Simulation summary

With HSE06, we obtain for monoclinic NiY2F8 (110) [No. 12] (11.0 Å thick) a computed band-gap energy of 6.23 eV.

Calculations on monoclinic Sn2Cu3Pd4 (001) [No. 12] (15.9 Å thick) with HSE06 yield a computed band-gap energy of 0.00 eV.

Calculations on a (100) film of LaTaGe (about 8 Å thick (on the ordered crystal's own axes)) with PBEsol yield a N(E) within ~0.2 eV of EF of 0.893 states/eV per atom.

Calculations on tetragonal CoFe3V4Ta4 [No. 125] with PBEsol yield an atomic volume of 13.8 Å3/atom.

With HSE06, we obtain for triclinic Ge7SbSSe6Te [No. 1] (near configuration) (remark: doubtful: it includes the strain energy of another functional's geometry) a pair binding energy (negative = bound) of -0.529 eV.

With r2SCAN, we obtain for trigonal Zr6CO2 (10-10) [No. 162] (9.7 Å thick) a workfunction of 3.06 eV.

Calculations on trigonal Ni2PtCoSi5 (11-20) [No. 156] (3.7 Å thick) with r²SCAN+rVV10 yield a workfunction of 4.54 eV.

Calculations on a substitutional nickel impurity at the zinc site (Ni(Zn)) (site 2 of 3) in monoclinic SnZn5Y6 [No. 12] (substitution level 1/10) with r²SCAN+rVV10 yield a N(E) within ~0.4 eV of EF of 0.643 states/eV per atom.

Calculations on a neutral yttrium-on-zinc antisite defect (Y(Zn)) in trigonal ZnRhY [No. 157] (27-atom supercell) with r²SCAN+SOC yield a N(E) within ~0.4 eV of EF of 0.519 states/eV per atom.

With PBEsol, we obtain for a substitutional sulfur impurity at the phosphorus site (S(P)) in tetragonal ordered SrPd2P0.5Sb1.5 [No. 115] (substitution level 1/4) an energy of substitution of -0.31 eV.

With LDA, we obtain for hexagonal AlSr (10-10) [No. 194] (11.6 Å thick) a workfunction of 2.95 eV.

With GAM, we obtain for orthorhombic HgAg2GeSe2Te2 [No. 42] (remark: doubtful: it includes the strain energy of another functional's geometry) a formation energy from the elements of -0.07 eV per atom.

Calculations on a (100) film of SrPd2Sb2 (about 14 Å thick) with r2SCAN yield a N(E) within ~0.2 eV of EF of 0.449 states/eV per atom.

Calculations on rhombohedral ordered Mg0.25Hg0.25Zn0.5S (11-20) [No. 160] (5.9 Å thick) with HSE06 yield an ionization potential of 6.57 eV.

With r2SCAN, we obtain for tetragonal CrV3 (110) [No. 123] (8.2 Å thick) an avg. NN distance rNN of 2.423 Å, an extent of the slab's atomic coordinates along the surface normal of 5.993 Å and a shortest interatomic distance of 2.396 Å.

With r2SCAN, we obtain for monoclinic Mg4Hg2SSe5 [No. 8] an electron effective mass m* of 0.19 m_0.

With PBEsol, we obtain for monoclinic Ba6PN2 (010) [No. 12] (4.1 Å thick) a specific surface energy of 0.25 J m⁻².

Calculations on Br substituting for Se (site 1 of 4) in Zn3In2Se6 [R3] (1 in 18) with HSE06 yield a computed largest spacing between adjacent energy levels near the Fermi level of 1.719 eV and a computed energy of the lowest unoccupied state relative to the highest occupied state of 0.000 eV.

Calculations on a substitutional tin impurity at the tantalum site (Sn(Ta)) (site 3 of 4) in rhombohedral VNb2Ta4C7 [No. 160] (8.33% Sn-doped) with r²SCAN+SOC yield a N(E) within ~0.4 eV of EF of 0.350 states/eV per atom.

Calculations on a (100) slab of SnNi2LaP (thickness t ≈ 11 Å (ordered-cell indices), Y substitution at the outermost La sites) with HSE06 yield a N(E) within ~0.2 eV of EF of 0.463 states/eV per atom.

With MACE-MPA-0 (machine-learned potential), we obtain for monoclinic Cu10Ni3Co [No. 5] an atomic volume of 11.7 Å3/atom.

With r2SCAN, we obtain for a nanosheet of Pt3S2Te4 an avg. NN distance rNN of 2.527 Å, a thickness d from the bottommost to the topmost atom of 3.320 Å, a unit cell dimension a of 3.816 Å, a unit-cell edge length b of 19.77 Å and an average distance from Te to its 3 nearest neighbors of 2.674 Å.

Calculations on Ga4Si2SeS [I-4] with GLLB-SC yield a computed band-gap energy of 2.02 eV.

With PBEsol, we obtain for trigonal In2VZr3C2 [No. 156] a N(E) within ~0.2 eV of EF of 0.391 states/eV per atom, an isotropic shear modulus μ (Hill approximation) of 90.03 GPa, a Young's modulus (Voigt–Reuss–Hill average) of 220.3 GPa, a single-crystal elastic constant C11 of 262.4 GPa, a single-crystal elastic constant C12 of 70.76 GPa and a single-crystal elastic constant C13 of 71.86 GPa.

Calculations on a neutral Ga vacancy (site 5 of 6) in Ga6N5As [Cm] (24-atom cell, from the pure elements) with PET-OMat-S (machine-learned potential) (remark: doubtful: a label or description may not fit the structure that was computed) yield an energy of formation of 1.98 eV.

Calculations on a neutral indium vacancy (V(In)) (site 1 of 4) in tetragonal In9Mg2Sr [No. 123] (24-atom host supercell, chemical potentials taken from the elemental phases) with vdW-DF3-opt1 (remark: doubtful: it includes the strain energy of another functional's geometry) yield an energy of formation of 0.47 eV.

With r²SCAN+D3(BJ), we obtain for Ga substituting for Sn in HfSnSe4 [P-3m1] (1 in 6) (remark: doubtful: the moment doesn't fit the electron count, so bands are partly filled on this k-mesh) a total spin magnetic moment of the cell of 0.810 μB and a maximum spin magnetic moment on a single atom of 0.094 μB.

With HSE06, we obtain for monoclinic ordered Mg0.2Cd0.8Se (010) [No. 8] (8.6 Å thick) a computed band-gap energy of 2.48 eV.

Calculations on orthorhombic Zr4Hf4Sc3 (110) [No. 71] (7.7 Å thick) with HSE03 yield a computed band-gap energy of 0.00 eV.

Calculations on Sc2LiAgHf2Se8 [Imm2] with PET-MAD-S 1.6 (machine-learned potential) yield a vt (polycrystal) of 1.879 km/s and a θD^el of 215.8 K.

Calculations on the (100) surface of TiRuAgAl [I-4m2] (5.6 Å film) with HSE06 yield a computed band-gap energy of 0.00 eV.

Calculations on a sheet of CrSeI [P21/m] (2 layers) with HSE12s yield an electron effective mass m* of 0.44 m_0.